DFT results

A W atom (in F4H2NW; bonded to 4 F and N, and to N of the surface) of the adsorbed product of the step N-WF5* + NH3 → N-WF4(NH2)* + HF (earlier: WF6 binds at N-H and loses F as HF) on β-Si3N4(0001) surface with 6.0 NH2 and 6.0 NH groups per nm² (coverage 0.67 per nm²) was studied in r2SCAN+rVV10 (remark: the product may have lower forms), where its min. W-F bond distance equals 1.91 Å, its d_max(W–F) equals 1.97 Å, its tungsten–nitrogen bond length equals 1.94 Å, its W–N bond length to the surface equals 1.79 Å and its vertical offset Δz from the highest non-H atom of the pre-adsorption surface equals 1.5 Å.

gaseous BH3(PMe3) (name: trihydrido(trimethylphosphine)boron) was studied in ωB97M-V//ωB97X-D3(BJ), where its energy of the optimised cation relative to the vertically ionised molecule equals -1.19 eV.

Within RPBE on PBEsol geometries, substitutional Ar (Cu site) at the 1/2⟨110⟩ dislocation of edge character in Cu in Fm-3m (Burgers vector 1/2⟨110⟩, line along ⟨112⟩, glide plane (111), one defect per 8.7 Å of line) (remark: the same calculation in r2SCAN missed its lab check) is found to have a dislocation binding energy Eb (Eb > 0 means attraction) of 0.78 eV.

Within r2SCAN-D4//ωB97X-D3(BJ), gaseous AlMe2(Me-amd) (name: (N,N'-dimethylacetamidinato)dimethylaluminium) (remark: not checked against measurements) is found to have a vertical ionization potential of 7.75 eV and an adiabatic ionization energy of 7.49 eV.

Within r2SCAN+rVV10, a near-interface O dangling-bond defect (O bonded to two Hf) with additional H in a-HfO2/monolayer WS2 (1.2 Å into the amorphous HfO2 from interface 1) (remark: one site in one model; shallow levels aren't counted; a lower structure may be missing) is found to have a charge state stable throughout the bandgap of single-layer WS2 of 0.00 e.

A Pd-on-Hf substitution in HfO2 in P42/nmc was studied in HSE (remark: this charge state isn't settled), where its d_min(Pd–O), q = +4 equals 1.92 Å, its Pd off-site displacement, q = +4 equals 0.34 Å, its d_min(Pd–O), q = +3 equals 1.93 Å, its Pd off-site displacement, q = +3 equals 0.28 Å, its d_min(Pd–O), q = 0 equals 1.97 Å and its Pd off-site displacement, q = 0 equals 0.42 Å.

Within HISS + transition-state theory with r2SCAN prefactors, interstitial H in loosely packed, low-density amorphous InGaZnO4 (5.24 g/cm³) (168-atom sample no. 2) (remark: a learned potential made the glass; the activation energy is too high, to judge by measurements) is found to have a log10 of the defect diffusion coefficient in cm²/s at 100 °C, with the Fermi level at the CBM and trapping at charge -1 of -17.0, a log10 of the defect diffusion coefficient in cm²/s at 200 °C, with the Fermi level at the CBM and trapping at charge -1 of -14.0, a log10 of the defect diffusion coefficient in cm²/s at 300 °C, with the Fermi level at the CBM and trapping at charge -1 of -12.0 and a log10 of the defect diffusion coefficient in cm²/s at 400 °C, with the Fermi level at the CBM and trapping at charge -1 of -10.6.

Within HSE, Cu on Ga's site in wurtzite GaN in P63mc (net spin 3 μB at charge +1 and 2 μB at charge 0) (remark: such barriers missed their lab check, and real ones can be far lower) is found to have an Eb,p (classical, CC diagram, q = 0 before capture) of 0.00 eV and a Marcus-theory energy barrier to hole capture, initial charge 0 of 0.00 eV.

Within ωB97M-V//r2SCAN+rVV10, the reaction O-HfCl3* + H2Se → O-HfCl2(SeH)* + HCl (co-reactant's ligand exchange; following O-H* + HfCl4 → O-HfCl3* + HCl; the grafted Hf is bonded to one O and one OH of the surface) on α-cristobalite SiO2(101) surface with a single-silanol density of 4.9 nm⁻² (1.63 nm² cell) (remark: r2SCAN+rVV10 missed its lab check on barriers; a lower path may exist) is found to have a barrier height referenced to the adsorbed state of 1.09 eV, a transition-state energy relative to the separated reactants of 0.60 eV, a ΔE‡_rev (adsorbed products) of 0.25 eV and an overall activation energy, largest rise from any state to a later one, with desorption included of 1.11 eV.

An In atom (bonded to 6 O; 3.38 Å from the defect) at interstitial H (charge -1; as a hydroxyl; nearest metals Ga at 2.3 Å, In at 2.4 Å, Zn at 2.7 Å, In at 2.7 Å and Zn at 2.8 Å) in a-InGaZnO (In:Ga:Zn = 2:1:2) was studied in LAK on r2SCAN geometries (remark: such values missed their lab check, which had only other elements; a learned potential made the glass; it may ionize in a larger cell; metals trap two of the electrons, and in HSE06 such forms are almost never as stable as charge +1), where its quadrupole coupling constant C_Q of ¹¹⁵In equals 144 MHz.

Within RPBE-D3//r2SCAN+rVV10, RuO4 adsorbed on bare Ge(100), with buckled dimers (p(2×2)) (coverage 0.78 per nm², reacted: its Ru on 1 Ge, 3 of its O on 1 Ge, 1 of its O on 2 Ge, inserted into a surface bond, and in the surface 2 Ge-Ge bonds opened) (remark: the same calculation in r2SCAN+rVV10 missed its lab check; other products may be lower) is found to have an adsorption energy of the reacted state relative to the gas-phase molecule (negative if exothermic) of -2.09 eV.

substitutional Mn on Ni sites at the Σ3 (111)[1-10] STGB in CsCl-structured NiAl (3.52 solute atoms per nm²) was studied in r²SCAN, where its shortest manganese-aluminum distance equals 2.55 Å, its shortest manganese-nickel distance equals 2.68 Å, its Q_Bader of solute Mn equals -0.29 e, its normal expansion relative to the clean grain boundary equals 0.07 Å and its μ(Mn solute) equals 3.22 μB.